Calculated properties

When SiH3SiH2SiH2 adsorbed on Si-terminated PtSi(011) (axes b < a < c) precovered with 3.8 CH2CHCH2 per nm² (1.58 nm² cell) is calculated with rev-vdW-DF2, the nearest-neighbor distance from adsorbate Si to surface Si is 2.37 angstrom, the maximum Si-H bond length within the adsorbate is 1.50 angstrom and the intramolecular Si–Si bond length of the adsorbed species is 2.35 angstrom.

When cyclic C(CH3)(SiCl)CHCHCHCH adsorbed on the Si-terminated HfSi(210) surface (lattice parameters b < c < a) is calculated with rev-vdW-DF2 (remark: some starts fell apart, so it may be short-lived), the nearest-neighbor distance from adsorbate Si to surface Si is 2.34 angstrom, the minimum adsorbate–surface Si–Hf distance is 2.59 angstrom, the minimum adsorbate–surface Cl–Hf distance is 2.58 angstrom, the minimum adsorbate–surface C–Hf distance is 2.77 angstrom, the largest C-C bond length inside the adsorbate is 1.53 angstrom and the d_C–Si of the adsorbed species is 1.98 angstrom.